Calculated properties

Calculations on M-type LuTaO4 (C2/c) (-0.8% biaxial strain in the (001) plane) with DFT (r2SCAN) yield a maximum first-shell bond length around oxygen of 1.948 angstrom and a strain component in the direction normal to (001) of 0.703 %.
With DFT (r2SCAN), we obtain for distrontium cuprate (Immm) (+2.4% biaxial strain in the (001) plane) a maximum first-shell bond length around oxygen of 2.012 angstrom and a strain component in the direction normal to (001) of -1.425 %.
With DFT (r2SCAN), we obtain for Lu2InSn3O6 (C2/m) (-3% biaxial strain in the (010) plane) a maximum first-shell bond length around oxygen of 2.233 angstrom and a strain component in the direction normal to (010) of 2.871 %.
With DFT (r2SCAN), we obtain for SrTiSi2O7 (Cmcm) (+1.5% uniaxial strain along [001]) a maximum first-shell bond length around oxygen of 1.664 angstrom and a mean transverse normal strain of -0.348 %.
Calculations on Sr2OI2 (Ibam) (+2% biaxial strain in the (100) plane) with DFT (r2SCAN) yield a maximum first-shell bond length around oxygen of 2.390 angstrom and a strain component in the direction normal to (100) of -3.057 %.
With DFT (r2SCAN), we obtain for monoclinic gallium oxide (-1% uniaxial strain along [010]) a maximum first-shell bond length around oxygen of 2.063 angstrom and a mean transverse normal strain of 0.278 %.
Calculations on Ba2Bi2O2S3 (C2/m) (-0.75% biaxial strain in the (100) plane) with DFT (r2SCAN) yield a maximum first-shell bond length around oxygen of 2.065 angstrom and a strain component in the direction normal to (100) of 0.533 %.
With DFT (r2SCAN), we obtain for Zr2P2O (C2/m) (-1% biaxial strain in the (100) plane) a maximum first-shell bond length around oxygen of 2.134 angstrom and a strain component in the direction normal to (100) of 0.656 %.
Calculations on LuScAu2O6 (P2/m) (+1.5% biaxial strain in the (100) plane) with DFT (r2SCAN) yield a maximum first-shell bond length around oxygen of 2.152 angstrom and a strain component in the direction normal to (100) of -0.777 %.
With DFT (r2SCAN), we obtain for Ca2InSbO6 (C2/m) (-1.6% biaxial strain in the (100) plane) a maximum first-shell bond length around oxygen of 2.405 angstrom and a strain component in the direction normal to (100) of 1.398 %.
With DFT (r2SCAN), we obtain for Ag4S3O3 (P1) (at 2.5 GPa) a maximum first-shell bond length around oxygen of 2.111 angstrom and a volume change of -4.810 %.
Calculations on monoclinic zinc tungstate (-1% uniaxial strain along [010]) with hybrid DFT (HSE06) yield a maximum first-shell bond length around oxygen of 2.130 angstrom and a mean transverse normal strain of 0.268 %.
Calculations on NaNO2 (Imm2) (at 5 GPa) with DFT-PBEsol yield a maximum first-shell bond length around oxygen of 1.264 angstrom and a volume change of -13.07 %.
With hybrid DFT (HSE06), we obtain for M-YTaO4 (C2/c) (at 1.5 GPa) a maximum first-shell bond length around oxygen of 1.941 angstrom and a volume change of -0.900 %.
Calculations on Ca3CdO4 (Pmmm) (-1.5% biaxial strain in the (001) plane) with DFT (r2SCAN) yield a maximum first-shell bond length around oxygen of 2.394 angstrom and a strain component in the direction normal to (001) of 1.052 %.
With hybrid DFT (HSE06), we obtain for MgCd2Zn4O7 (Cm) (-1% biaxial strain in the (001) plane) (remark: doubtful: two programs disagree under PBEsol) a maximum first-shell bond length around oxygen of 2.379 angstrom.
Calculations on strontium orthogermanate (Ama2) with DFT (r2SCAN) yield a maximum first-shell bond length around oxygen of 1.773 angstrom.
With r2SCAN+D3(BJ), we obtain for beta-V2O5 (P21/m) (-2.4% biaxial strain in the (001) plane) a maximum first-shell bond length around oxygen of 1.864 angstrom and a strain component in the direction normal to (001) of 3.411 %.
With DFT (r2SCAN), we obtain for lithium oxide (Pnma) a maximum first-shell bond length around oxygen of 2.074 angstrom.
With DFT (r2SCAN), we obtain for YZr4O9 (P1) (at 10 GPa) a maximum first-shell bond length around oxygen of 2.696 angstrom and a volume change of -4.463 %.
With DFT (r2SCAN), we obtain for silver tantalate (C2/m) (+1.6% biaxial strain in the (010) plane) a maximum first-shell bond length around oxygen of 2.269 angstrom and a strain component in the direction normal to (010) of -1.523 %.
With DFT (r2SCAN), we obtain for WInO4 (P21/c) (-1.2% uniaxial strain along [100]) a maximum first-shell bond length around oxygen of 2.164 angstrom and a mean transverse normal strain of 0.411 %.
Calculations on monocalcium aluminate (P21/m) (+0.8% biaxial strain in the (001) plane) with hybrid DFT (HSE06) yield a maximum first-shell bond length around oxygen of 1.988 angstrom and a strain component in the direction normal to (001) of -0.375 %.
With r2SCAN+rVV10, we obtain for lead(II) oxide (Pnma) (at 3 GPa) (remark: doubtful) a maximum first-shell bond length around oxygen of 2.415 angstrom.